rev-vdW-DF2 run on atomic hydrogen on the aluminum/cobalt-terminated CoAl(110) surface precovered with oxygen at 4.4 atoms/nm², A = 0.91 nm² (remark: the layer rearranges into a lower form than its reference) finished: nearest surface Co distance from adsorbate H = 1.70 Å, nearest surface Al distance from adsorbate H = 1.99 Å
rev-vdW-DF2 run on atomic H adsorbed on Co/Si-terminated CoSi(100) precovered with 0.6 iPr-dad per nm², 1.56 nm² cell, iPr-dad: 1,4-diisopropyl-1,4-diazabutadiene finished: nearest surface Co distance from adsorbate H = 1.50 Å